[DFT (r2SCAN)] ZnNbN [Cm, No. 8]: density ρ = 7.78 g cm⁻³, energy above the convex hull of competing phases = 61 meV/atom, cohesive energy per atom = 5.06 eV/atom, DOS(EF) = 0.12 per eV per atom
[DFT (r2SCAN)] Cu₂ScAlO₄ [C2/m, No. 12]: magnetic moment = 0.00 μ_B/atom
[the learned potential PET-OMATPES, at its own relaxed structure and not DFT's] CeNb₂Sb₄ [Pbcm, No. 57]: MLIP-relaxed volume = 25.25 Å³/atom, MLFF-predicted E_form after MLFF relaxation = -0.431 eV/atom, MLIP energy above competing phases (MLIP-relaxed structures) = 214 meV/atom
[hybrid DFT (HSE06)] Na3Ni(AsO4)(CO3) [P21/m]: mean atomic volume = 12.1 Å³/atom
[DFT (r2SCAN)] Ca2RuTcO6 [P21/c]: mean atomic volume = 11.4 Å³/atom
[hybrid DFT (HSE06)] Ni₂HfO₃(O₂) [Pnnm, No. 58]: formation energy per atom = -1.97 eV/atom
[DFT (r2SCAN)] Fe₃Co₄Sn [P4/mmm, No. 123]: elastic shear modulus = 101 GPa, Young modulus = 255 GPa
[DFT (r2SCAN)] BaPdAl₂O₅ [C2, No. 5]: calculated band gap = 1.76 eV
[hybrid DFT (HSE06)] Li6Mn2ON2S [R3m]: calculated band gap = 1.80 eV
[DFT (r2SCAN)] BaNi₃Se₄ [P2₁/c, No. 14]: magnetic moment = 0.00 μ_B/atom
[DFT (r2SCAN)] ordered Cs₀.₈Rb₀.₂Au [I4/m, No. 87]: formation energy per atom = -0.30 eV/atom
[r²SCAN+U] NiV₂Cl₆ [R3̄, No. 148]: mean atomic volume = 22.3 Å³/atom